When Y₂AuAl₆Ge₄ (R3̄m) is calculated with r²SCAN, the theoretical density is 5.25 g/cm^3, the E_hull (compound itself excluded from the hull) is -1 meV per atom, the cohesive energy of the solid is 4.25 eV per atom and the electronic DOS g(EF) is 0.22 per eV per atom.
When Sc₂Cu₂Si₃ (Cmcm) is calculated with r²SCAN, the mean atomic volume is 15.3 Å³ per atom.
When rhombohedral Sb2Te3 (R-3m) is calculated with r2SCAN+D4, the theoretical density is 6.28 g/cm^3 and the E_hull (compound itself excluded from the hull) is -36 meV per atom. Measurements on Sb2Te3 (R-3m) find a density of 6.49 g/cm³.
When PrFe₂GeC(110) (Cmcm) is calculated with r²SCAN, the surface energy γ is 1.82 J m⁻².
When HgPb₄(0001) (R3̄m) is calculated with r²SCAN, the r2SCAN energy change on adsorption of NH₃ without dissociation is -0.13 eV.
When SrGeSe2 (P21/c) is calculated with r2SCAN+rVV10, the shear modulus G is 14 GPa and the modulus of elasticity is 36 GPa.
We ran r2SCAN+rVV10 on SrZn₂Sb₂(101̄3) (P3̄m1) and found that its surface energy γ is 0.61 J m⁻².
When H in an interstitial position in TbAgIn₂ (Cmcm) is calculated with r²SCAN (remark: 4f moments left out), the single-atom hydrogen binding energy in the host is -0.04 eV, the partial atomic volume of a single added H atom is 4.2 Å^3 and the change in total magnetic moment of the cell on adding one H atom is 0.00 μ_B.
We ran QSGW with the vertex on ordered Mg₀.₈Cd₀.₂Te (I4̄) and found that its vertex-corrected QSGW band gap is 3.63 eV and its Eg^dir (QSGW + vertex) is 3.63 eV.
We ran RPBE on Ga₂SbTe₃(105) (Immm) (remark: perhaps lowered by a distortion) and found that its surface energy γ is 0.05 J m⁻².
When CaLaAlO₄ (I4mm) is calculated with the study of doping limits (r2SCAN, against HSE06's band edges), the E_CBM − E_pin for n-type doping is 0.05 eV and the VBM-referenced Fermi energy at the hole-doping limit is 1.25 eV.
When LaScSb(001) (I4/mmm) is calculated with r²SCAN, the E_ads(O) from r2SCAN is -2.184 eV.
When SrZrGeO5 (C2/c) is calculated with HSE, the magnetic moment is 0.00 μB/atom.
We ran GGA-PBEsol on Y₂Co₃Si(202̄5) (R3̄m) (without spin polarization) and found that its surface energy γ is 1.66 J m⁻².
When Sr₇Al₁₂ReO₂₄Se₂ (Cm) is calculated with r²SCAN, the theoretical density is 3.46 g/cm^3 and the cohesive energy of the solid is 6.01 eV per atom.
When MgCdSn2P4 (I-4) is calculated with HSE, the magnetic moment is 0.00 μB/atom.
When orthorhombic CaTiO3 (Pnma) is calculated with HSE, the enthalpy of formation is -3.27 eV per atom. Measurements on it find a formation enthalpy of -1660.6 kJ/mol (298 K).
We ran r²SCAN on Ca2Al3Si (R-3m) and found that its mean atomic volume is 20.2 Å³ per atom.
When Mg7In4 (C2/m) is calculated with r²SCAN, the magnetic moment is 0.00 μB/atom.
When ordered ZnTe₀.₈S₀.₂ (I4̄) is calculated with r2SCAN+rVV10, the theoretical density is 5.50 g/cm^3, the E_hull (compound itself excluded from the hull) is 22 meV per atom and the cohesive energy of the solid is 2.73 eV per atom.
When monoclinic calcium pyroniobate is calculated with HSE06 (on a learned potential's structures, which DFT didn't relax again where its forces were small, with any size correction from that potential's own relaxations, and in HSE06's lattice), the HSE06 migration barrier of interstitial Cu along the lowest-energy path is 0.263 eV.
We ran HSE on BiTeSe (C2/m) and found that its calculated band gap Eg is 0.68 eV.
We ran GGA-PBEsol on Co₄Ni₃ (P6₃/m) and found that its theoretical density is 9.41 g/cm^3, its E_hull (compound itself excluded from the hull) is 16 meV per atom and its electronic DOS g(EF) is 1.02 per eV per atom.
We ran a calculation of effective masses (r2SCAN on HSE06's structure, without spin-orbit coupling) on Ca3Al3N5 (P-1) and found that its energy separation between the CBM and the opposite-spin conduction band edge is 0.00 eV, its energy of the next band above the CBM at the same k-point, relative to the CBM is 0.94 eV, its smallest separation ΔE_min to the next band for near-edge hole states is 0.16 eV, its mh* along the lightest direction is 1.28 m0, its hole effective mass in the heaviest direction is 7.31 m0 and its magnitude of the exchange splitting of the valence band edge is 0.00 eV.
We ran r²SCAN on LiMgAlSe₃ (Cm) and found that its electronic contribution to the dielectric constant from r2SCAN is 4.46.
We ran r²SCAN on NaGdO₂(100) (I4₁/amd) and found that its surface energy γ is 0.78 J m⁻².
We ran r²SCAN on Ba₆Ni₅O₁₅ (R32) and found that its mean atomic volume is 13.9 Å³ per atom.
We ran r2SCAN+rVV10 on L11 silver antimony telluride(112̄3) (remark: perhaps lowered by a distortion) and found that its surface energy γ is 0.45 J m⁻².
We ran r²SCAN on the (02-21) surface of Dy2Cu12Ga5 (R-3m) and found that its surface energy γ is 1.41 J m⁻².
We ran r2SCAN+rVV10, without spin-orbit coupling, at 300 K on RaLaAuS₃ (Cmcm) and found that its m*_DOS,e is 0.32 m0 and its DOS effective mass md* for holes is 1.03 m0.
We ran r2SCAN+rVV10, harmonic on PtCr₂O₈ (C2/m) and found that its lowest zone-centre optical mode frequency calculated with r2SCAN (negative if imaginary) is 68 cm⁻¹, its r2SCAN wavenumber of the highest optical mode at Γ excluding the non-analytical term is 1079 cm⁻¹, its minimum r2SCAN phonon frequency at cell-doubling zone-boundary points (negative if imaginary) is 27 cm⁻¹, its r2SCAN most negative phonon frequency (0 if no imaginary modes) is 0 cm⁻¹, its highest frequency in the r²SCAN phonon dispersion is 1096 cm⁻¹ and its average phonon frequency (r2SCAN) is 437 cm⁻¹.
When Hf₅Ge₂Sb₂ (Cmce) is calculated with r²SCAN, the bulk elastic modulus is 122 GPa.